Relaxed structures from a DFT study of interstitial Cl near the interface of HfO2/SiO2 on Si(001) (model 2)

They can include metastable forms and reference structures, such as a clean host or a free molecule. Learned potentials proposed many of the starting structures, and made any amorphous part.

A periodic cell (ClH8Hf66O260Si244, charge +1), relaxed in HSE06:
579
Lattice="10.8885 10.8885 0 -10.8885 10.8885 0 -0.2638 -0.329 39.0348" pbc="T T T"
Si -6.8 13.946 0.111
O -2.919 7.967 0.207
O 7.976 8.005 0.212
O 2.738 8.11 0.26
O 2.74 18.951 0.28
O 2.692 13.464 0.367
Si -1.852 9.153 0.55
O 2.56 2.782 0.584
Si 1.625 6.971 0.563
Si 9.048 9.191 0.566
Si 7.361 12.516 0.648
Si 1.655 17.774 0.612
Si -1.929 3.45 0.728
Si -4.056 6.882 0.67
Si 6.86 6.908 0.677
Si -7.042 9.184 0.728
Si 3.854 9.221 0.74
Si 1.598 12.318 0.735
Si -3.437 12.465 0.679
Si -1.878 14.321 0.737
Si -9.329 12.368 0.785
Si 3.764 14.605 0.811
Si -0.101 18.912 1.745
Si -0.114 8.039 1.78
Si -5.357 13.319 1.834
Si -2.869 5.243 1.914
Si 5.478 13.41 1.867
Si -2.845 16.134 1.889
Si -0.163 2.532 1.984
Si -8.211 10.734 2.022
Si 8.103 10.763 2.047
Si -0.085 13.422 1.972
Si -5.519 8.035 2.08
Si 5.385 8.063 2.073
Si -2.735 10.716 2.071
Si 2.687 10.742 2.051
Si 2.631 16.199 2.079
Si 2.453 5.51 2.21
Si -1.422 6.623 3.201
Si -1.415 17.522 3.195
Si 1.227 3.887 3.336
Si 1.227 9.363 3.267
Si -6.768 12.059 3.293
Si 4.11 12.096 3.321
Si -4.204 14.817 3.272
Si 6.7 14.807 3.331
Si 1.228 20.234 3.254
Si 4.082 6.635 3.404
Si -4.17 9.415 3.397
Si 6.714 9.442 3.408
Si -1.338 12.034 3.395
Si 9.508 12.028 3.417
Si 1.227 14.832 3.353
Si 4.034 17.518 3.406
Si -2.762 7.988 4.638
Si -8.176 13.438 4.63
Si -2.798 13.441 4.63
Si 2.68 13.462 4.641
Si -2.76 18.885 4.623
Si -0.101 5.322 4.674
Si 2.583 8.011 4.659
Si -0.031 10.681 4.75
Si 8.095 13.443 4.672
Si -5.503 16.117 4.734
Si 5.372 16.14 4.733
Si -0.119 16.2 4.676
Si 2.611 18.901 4.655
Si -0.033 21.558 4.728
Si -5.519 10.738 4.76
Si 5.363 10.758 4.766
Si -1.436 3.912 6.031
Si -4.128 6.633 6.021
Si 1.277 6.64 6.041
Si -6.914 9.353 6.044
Si 3.984 9.352 6.041
Si -9.543 12.071 6.009
Si -4.134 12.108 6.049
Si 1.347 12.08 6.025
Si -1.461 14.81 6.017
Si -4.124 17.527 6.011
Si 1.272 17.536 6.026
Si -1.428 9.33 6.056
Si 6.749 12.11 6.075
Si -6.887 14.79 6.07
Si 4 14.799 6.071
Si -1.428 20.219 6.054
Si -0.058 13.44 7.349
Si -0.039 2.543 7.356
Si -2.787 5.282 7.396
Si 2.639 5.283 7.402
Si -5.523 7.983 7.371
Si -0.07 7.985 7.421
Si 5.367 7.977 7.369
Si -8.235 10.721 7.416
Si -2.794 10.719 7.394
Si 2.647 10.715 7.418
Si 8.097 10.715 7.398
Si -5.491 13.449 7.42
Si 5.388 13.458 7.427
Si -2.799 16.166 7.396
Si 2.632 16.181 7.395
Si -0.068 18.87 7.414
Si 1.285 3.911 8.744
Si -4.163 9.339 8.731
Si 6.727 9.335 8.732
Si -6.856 12.074 8.747
Si -1.419 12.09 8.727
Si 4.033 12.069 8.748
Si 9.475 12.086 8.729
Si 1.277 14.805 8.734
Si -1.435 6.624 8.763
Si 4.007 6.641 8.764
Si 1.284 9.352 8.774
Si -4.144 14.827 8.782
Si 6.752 14.825 8.78
Si -1.438 17.513 8.756
Si 4.004 17.53 8.761
Si 1.283 20.242 8.767
Si -2.731 2.585 10.115
Si -0.09 5.254 10.11
Si -2.804 7.986 10.109
Si 2.652 8.006 10.146
Si -5.511 10.698 10.089
Si -0.12 10.692 10.1
Si 5.378 10.695 10.089
Si 2.667 13.449 10.069
Si -8.212 13.45 10.079
Si -2.736 13.474 10.116
Si -0.094 16.144 10.106
Si -5.523 16.175 10.134
Si 5.369 16.179 10.128
Si -2.803 18.869 10.108
Si 2.652 18.897 10.142
Si -0.116 21.578 10.101
Si -9.611 12.076 11.356
Si -4.113 12.063 11.377
Si 1.275 12.076 11.355
Si 6.779 12.061 11.375
Si 1.241 17.513 11.448
Si -4.15 6.641 11.492
Si 1.243 6.623 11.453
Si -1.48 9.341 11.5
Si -6.856 9.375 11.5
Si 4.034 9.374 11.501
Si -6.862 14.788 11.479
Si 4.027 14.785 11.467
Si -4.15 17.528 11.493
Si -1.48 20.228 11.499
Si -1.401 3.94 11.556
Si -1.403 14.83 11.555
Si 2.595 10.774 12.749
Si 5.458 13.384 12.747
Si 0.035 2.514 12.805
Si 2.615 5.271 12.784
Si -0.137 7.945 12.849
Si -2.846 10.745 12.832
Si 8.044 10.744 12.832
Si -8.292 10.774 12.751
Si -5.43 13.384 12.754
Si 0.033 13.403 12.804
Si 2.615 16.159 12.775
Si -0.137 18.832 12.848
Si -2.828 5.297 12.915
Si -5.459 8.034 12.866
Si 5.43 8.032 12.868
Si -2.829 16.185 12.918
Si -1.386 1.182 14.107
Si 4.011 6.623 14.091
Si 1.271 9.361 14.078
Si -6.907 12.138 14.074
Si -1.387 12.071 14.107
Si 3.982 12.138 14.071
Si 4.01 17.511 14.085
Si 1.271 20.249 14.078
Si 1.39 3.844 14.221
Si -4.146 14.701 14.227
Si 1.391 14.733 14.216
Si 6.742 14.701 14.222
Si -1.534 6.692 14.345
Si -4.215 9.481 14.308
Si 6.673 9.481 14.308
Si -1.533 17.58 14.345
Si -5.917 15.78 15.304
Si 4.972 15.781 15.299
Si -0.336 4.931 15.366
Si -8.078 8.168 15.36
Si 2.81 8.17 15.362
Si -0.227 10.537 15.425
Si -7.485 13.998 15.412
Si 3.404 13.998 15.409
Si -0.334 15.819 15.364
Si -0.227 21.425 15.425
Si -2.498 2.662 15.535
Si -6.006 10.54 15.528
Si 4.883 10.541 15.527
Si -2.497 13.55 15.538
Si -2.598 8.464 15.686
Si 8.291 8.464 15.685
O -1.453 3.863 15.885
O -7.008 9.293 15.877
O 3.88 9.296 15.878
O -1.449 14.75 15.885
O -1.344 9.466 15.989
O -1.345 20.355 15.989
O 2.08 7.482 16.638
H -10.463 11.171 16.603
H 0.425 11.171 16.602
O 2.081 18.369 16.637
O 0.454 5.352 16.7
H -5.609 16.132 16.718
H 5.281 16.133 16.713
O 0.457 16.239 16.698
O -2.828 12.788 16.936
O 8.059 12.788 16.933
O -5.831 11.287 16.972
O 5.059 11.289 16.97
O -7.09 13.591 16.978
O 3.799 13.592 16.976
O -3.315 8.327 17.167
O 7.572 8.327 17.166
Si 1.189 6.485 17.524
Si 1.19 17.372 17.523
Si -6.237 12.566 17.898
Si 4.652 12.567 17.896
O 0.017 7.35 18.211
O 0.017 18.236 18.209
Si -3.275 12.346 18.434
Si 7.614 12.347 18.432
O 2.138 5.638 18.53
O -3.309 10.709 18.49
O 7.578 10.71 18.489
O 2.138 16.525 18.53
Si -3.31 9.099 18.603
Si 7.579 9.1 18.602
O -4.8 12.948 18.581
O 6.089 12.95 18.58
O -6.986 7.422 19.073
O 3.906 7.42 19.073
O -7.295 12.371 19.136
O 3.595 12.372 19.134
O -2.003 8.596 19.424
O -6.748 9.954 19.392
O 4.141 9.953 19.389
O -2.001 19.487 19.419
O -2.239 2.026 19.542
O -4.572 8.545 19.487
O 6.319 8.545 19.488
O -2.241 12.914 19.545
Si -0.549 7.896 19.608
Si -0.549 18.783 19.606
Si 3.074 6.183 19.713
Si 3.073 17.072 19.713
Si -6.143 8.543 19.87
Si 4.747 8.544 19.869
Si -7.263 11.213 20.233
Si 3.626 11.212 20.231
O 4.171 5.158 20.262
O 0.566 8.776 20.302
O 4.173 16.049 20.26
O 0.566 19.663 20.3
O -0.424 3.797 20.573
O -0.934 6.597 20.565
O -0.425 14.684 20.576
O -0.935 17.484 20.562
Si -1.243 2.394 20.807
O -4.113 5.796 20.778
Si -1.245 13.281 20.81
O -4.116 16.686 20.776
O 2.02 6.571 20.909
O -8.672 10.774 20.949
O 2.217 10.776 20.947
O 2.018 17.458 20.91
O -0.16 1.149 20.998
O -0.162 12.036 20.999
Si -5.477 15.997 21.297
Si 5.413 15.997 21.295
O -6.65 8.372 21.418
O 4.24 8.374 21.418
O -6.309 11.561 21.472
O 4.58 11.559 21.471
Hf -2.634 6.708 21.7
Hf 1.953 8.509 21.727
O 5.569 14.449 21.683
O -5.317 14.45 21.686
Hf -2.636 17.596 21.698
Hf 1.95 19.396 21.727
Hf 0.239 5.238 21.829
O -3.908 10.472 21.756
O 6.981 10.471 21.752
Hf 0.236 16.126 21.83
Si -9.879 11.433 21.925
Si 1.01 11.433 21.924
O -2.116 2.441 22.18
O -2.117 13.328 22.183
O -1.8 8.655 22.267
O -1.799 19.541 22.262
Si -5.219 11.099 22.529
Si 5.672 11.099 22.526
O -4.08 7.946 22.64
O 6.81 7.947 22.641
Si -3.213 9.347 22.703
Si 7.678 9.348 22.699
O -10.214 10.018 22.698
O 0.678 10.018 22.699
O -1.695 5.443 22.801
O -5.817 5.749 22.805
O 5.073 5.75 22.807
O -1.698 16.332 22.801
O -9.234 12.473 22.932
O 1.653 12.474 22.93
O 0.571 7.361 22.98
O 0.568 18.249 22.981
O -0.01 3.716 23.075
O 2.024 5.023 23.135
O -0.013 14.607 23.079
O 2.021 15.911 23.136
O -7.976 8.179 23.525
O 2.916 8.18 23.525
O -4.844 12.369 23.476
O 6.047 12.37 23.472
Hf -5.975 7.722 23.634
Hf 4.917 7.721 23.637
Hf -5.486 14.423 23.623
Hf 5.4 14.423 23.62
O -5.536 9.966 23.672
O 5.359 9.968 23.673
Hf -1.778 3.323 23.923
Hf -1.781 14.21 23.927
Hf -0.506 8.855 24.041
Hf -0.51 19.744 24.042
Hf 1.611 3.191 24.132
O -2.83 10.013 24.126
O 8.07 10.018 24.118
Hf 1.609 14.079 24.132
O -3.694 3.98 24.277
O -7.211 13.707 24.328
O 3.675 13.706 24.324
O -3.695 14.868 24.284
Hf 1.958 6.561 24.477
Hf 1.955 17.449 24.478
O -1.931 7.716 24.976
O -1.933 18.605 24.982
O -0.134 2.412 25.213
O 3.814 6.553 25.191
Hf -4.219 11.282 25.245
Hf 6.675 11.282 25.241
O -0.138 13.299 25.214
O 3.812 17.441 25.189
O -4.75 7.514 25.287
O 6.141 7.513 25.29
O -2.628 12.743 25.272
O 8.263 12.744 25.269
O 0.649 5.226 25.367
O 0.052 10.245 25.437
O 0.648 16.113 25.372
O 0.053 21.131 25.437
O 0.656 7.825 25.616
O 0.652 18.711 25.618
O -1.796 4.48 25.911
O -5.668 15.266 25.868
O 5.217 15.264 25.864
O -1.798 15.369 25.915
Hf -0.917 6.337 26.128
O 5.824 12.853 26.145
Hf -0.919 17.225 26.133
O 2.039 3.334 26.152
O -5.065 12.856 26.15
O 2.037 14.217 26.151
Hf -1.084 0.832 26.297
Hf -1.089 11.719 26.299
Hf -3.719 3.601 26.399
Hf -3.374 8.561 26.423
Hf 7.516 8.56 26.429
Hf -6.966 13.644 26.426
Hf 3.92 13.638 26.423
Hf -3.717 14.488 26.41
O -5.19 10.043 26.455
O 5.706 10.042 26.455
O -2.684 10.491 26.564
O 8.209 10.491 26.56
Hf -5.722 6.296 26.768
Hf 5.169 6.295 26.772
Hf 0.217 3.706 27.028
Hf 0.215 14.591 27.029
O -7.803 8.8 27.237
O 3.089 8.798 27.24
Hf -9.702 9.413 27.176
Hf 1.191 9.423 27.172
O -7.543 11.876 27.282
O 3.341 11.867 27.272
O -4.05 5.23 27.535
O -1.916 7.561 27.476
O -4.052 16.114 27.549
O -1.918 18.445 27.483
O -1.156 2.32 27.688
O -1.164 13.209 27.69
O -4.599 7.773 27.831
O 6.289 7.771 27.834
O 0.066 0.057 27.892
O -0.201 5.538 27.871
O 0.061 10.946 27.895
O -0.206 16.421 27.876
Hf -6.409 10.134 28.142
Hf 4.485 10.132 28.14
O 3.831 6.212 28.269
O -3.667 13.685 28.324
O 7.233 13.688 28.309
O -7.016 14.405 28.335
O 3.864 14.393 28.331
O 3.827 17.097 28.265
O 1.107 2.726 28.542
O 0.744 8 28.48
O 1.103 13.608 28.54
O 0.74 18.874 28.484
O -4.435 10.129 29.089
O 6.463 10.124 29.09
O -8.584 10.016 29.218
O 2.317 10.038 29.215
Hf -7.993 12.801 29.186
Hf 2.89 12.783 29.18
Hf -0.97 7.115 29.297
Hf 2.719 7.731 29.284
Hf -0.971 17.987 29.305
Hf 2.714 18.612 29.291
O 4.607 11.734 29.437
Hf -0.376 1.377 29.454
Hf -3.728 4.495 29.523
O -6.294 11.728 29.455
Hf -0.383 12.266 29.457
Hf -3.731 15.377 29.541
O -6.429 8.614 29.64
O 4.464 8.617 29.643
Hf -4.298 12.163 29.599
Hf 6.604 12.164 29.58
O -2.284 11.66 29.673
O 8.612 11.654 29.662
O -2.025 5.444 29.765
O -2.024 16.316 29.778
Hf -4.48 8.137 29.86
Hf 6.414 8.138 29.862
Hf 4.131 4.799 30.024
O -4.96 6.036 29.994
O 5.931 6.037 30.008
Hf 4.125 15.679 30.017
O -2.342 8.43 30.075
O -2.34 19.312 30.078
O -5.251 14.096 30.29
O 5.647 14.094 30.268
O 2.718 6.057 30.544
O -9.381 12.14 30.499
O 1.498 12.141 30.498
O 2.71 16.935 30.541
O 2.889 3.293 30.819
O -0.391 10.484 30.819
O 10.496 10.487 30.82
O 2.889 14.169 30.816
O -0.396 2.846 31.042
O -0.169 6.426 31.007
O -0.404 13.733 31.05
O -0.181 17.31 31.026
O 1.801 8.231 31.103
O 1.793 19.11 31.115
Hf -9.265 10.192 31.196
Hf 1.63 10.198 31.2
Hf -2.369 10.31 31.255
Hf 8.518 10.307 31.255
O -3.045 3.796 31.368
O -3.059 14.686 31.396
O -3.9 11.999 31.534
O 6.996 11.992 31.518
Hf -1.199 4.709 31.577
Hf -1.207 15.593 31.604
O -4.111 9.168 31.68
O 6.781 9.151 31.692
Hf 1.376 2.73 32.025
Hf 1.374 13.615 32.026
O -7.527 10.372 32.088
O 3.372 10.386 32.087
O 4.949 15.649 32.146
O -5.939 15.652 32.175
Hf 1.537 6.529 32.259
Hf -4.766 13.772 32.346
Hf 6.136 13.768 32.317
Hf 1.535 17.408 32.271
O 0.786 4.581 32.498
O 0.782 15.461 32.507
O -5.553 7.445 32.652
O 5.346 7.433 32.706
O 1.141 11.643 32.926
O -9.755 11.655 32.933
O -6.243 12.523 32.864
O 4.667 12.528 32.871
Si -4.72 8.75 33.135
Si -6.161 6.014 33.182
Si 4.716 6.008 33.218
Si 6.178 8.747 33.156
O -2.045 10.348 33.233
O 8.857 10.338 33.231
O -1.887 5.375 33.291
Si -6.706 11.045 33.284
Si 4.196 11.053 33.287
O -1.905 16.226 33.329
O 3.146 6.223 33.395
O 3.16 17.107 33.388
O 0.565 7.606 33.604
O 0.547 18.438 33.632
O -5.567 9.981 33.749
O 5.33 9.985 33.754
O -3.505 8.441 34.172
O 7.393 8.45 34.196
O -4.41 14.191 34.247
O 6.563 14.214 34.186
O 1.602 2.642 34.407
Si -9.208 11.836 34.444
Si 1.685 11.825 34.438
O 1.574 13.515 34.406
O -5.287 5.762 34.506
O 5.542 5.738 34.573
Si -2.355 9.537 34.595
Si 8.553 9.542 34.604
O -7.727 11.25 34.572
O 3.174 11.265 34.573
Si -1.652 5.152 34.856
Si -1.684 16.015 34.899
O -0.696 3.828 35.019
Si 0.017 7.654 35.097
O -0.721 14.698 35.072
Si 0.002 18.508 35.127
Si -4.492 4.543 35.205
O -0.993 8.911 35.23
O -0.981 19.792 35.24
Si -4.549 15.408 35.271
Si 0.804 3.59 35.532
O -0.861 6.37 35.536
Si 0.789 14.452 35.556
O -0.911 17.248 35.572
O -3.014 4.979 35.696
O -10.118 11.323 35.667
O 0.785 11.279 35.652
O -3.056 15.831 35.729
O 1.63 4.927 35.782
O -2.986 10.391 35.841
O 7.932 10.423 35.837
O 1.616 15.788 35.789
O 1.309 7.569 36.12
O 1.297 18.418 36.142
O 5.492 15.145 36.514
O -5.446 15.155 36.611
Si 1.904 6.198 36.751
Si 1.919 17.052 36.766
O 0.74 2.709 36.886
O 0.751 13.541 36.891
Si 0.255 1.168 37.022
O 3.513 6.204 36.995
Si 0.265 12 37.011
O 3.537 17.063 36.952
O -1.339 1.097 37.149
O -1.331 11.938 37.117
Si -2.502 10.838 37.306
Si 8.374 10.879 37.312
Cl -6.718 12.394 37.549
Si 4.689 16.077 37.548
Si 4.661 5.246 37.623
O 7.138 11.565 38.137
O 1.114 5.923 38.166
O -1.861 9.607 38.178
O 9.016 9.66 38.195
O -3.703 11.527 38.166
O 1.152 16.761 38.183
O 0.89 11.333 38.339
H -1.783 3.509 38.39
O -5.128 6.071 38.383
O 5.757 6.143 38.391
O -9.976 11.43 38.354
H -1.769 14.362 38.383
H -6.673 9.424 38.549
O 3.966 15.011 38.498
H 4.224 9.482 38.57
O 3.91 4.289 38.719
